Ga4N3P (I-42m), C substituting for N (site 2 of 2), 8.33% C by PBEsol (remark: doubtful) -> net spin moment of the cell 0.333 μB, largest spin moment on one atom 0.097 μB